Calculated properties

NiRhSe4 in P21/c, #14, double counting: fixed, bands: r2scan, kelvin: 600
functional: r2SCAN+DMFT at 600 K with a fixed double counting, paramagnetic
energy gap from paramagnetic DMFT: 0.0 eV
largest persistent on-site moment along one axis in the paramagnetic DMFT solution: 0.58 μB
maximum root-mean-square z component of the instantaneous local moment in DMFT: 1.21 μB

ScZnIn in F-43m
functional: r2SCAN
mass density: 5.86 g cm⁻³
energy above the convex hull of competing phases: 63 meV per atom
cohesive energy: 3.05 eV/atom
D(E_F): 0.21 per eV per atom

Li6SiTi in Pmmn, #59
functional: r2SCAN
calculated VBM–CBM gap: 0.0 eV

Sc2InN3 in C2/m
functional: r2SCAN
calculated E_g (direct): 2.10 eV